rhombohedral ordered Mg0.5Zn0.5O in R-3m, (11-20) face, t_film = 7.5 Å by PBE (remark: doubtful: it includes the strain energy of another functional's geometry) → surface energy 1.7 J m⁻²
trigonal ordered AlP0.5As0.5 in P3m1, neutral interstitial H, calculated in a cell of 48 atoms by HSE06 → calculated maximum gap around the Fermi energy 1.686 eV, calculated gap between the highest occupied and lowest unoccupied levels 0.000 eV
Sc2SnO5 in Cmcm by LDA → calculated band gap 3.3 eV
monoclinic CsGeBr2Cl in Cm, (010) face, t_film = 12.0 Å by BLYP (remark: doubtful: it includes the strain energy of another functional's geometry) → surface energy 0.0 J m⁻²